DFT results

| Compound | Case | Method | Remark | Classical hole capture barrier at charge -2 from the configuration coordinate diagram [eV] |
|---|---|---|---|---|
| m-HfO2 | copper-on-hafnium substitution (CuHf), net spin 2 μB at charge -1 and 1 μB at charge -2, in a metastable form at charge -1 | HISS | the host also self-traps holes; from an extrapolated curve; such barriers missed their lab check, and real ones can be far lower | 0.04 |